{"formula": "zinc-blende SiGe", "sg": "F-43m", "case": "(110) surface, 9.8 Å film, hydrogen-capped", "xc": "AM05", "ionization energy [eV]": 4.42}
{"formula": "La2CoNi", "sg": "R3m", "case": "(11-20) surface, 8.1 Å film", "xc": "DFT-PBE", "remark": "doubtful: the cell's symmetry or starting geometry may have kept it from a lower structure", "surface energy [J/m2]": 0.87}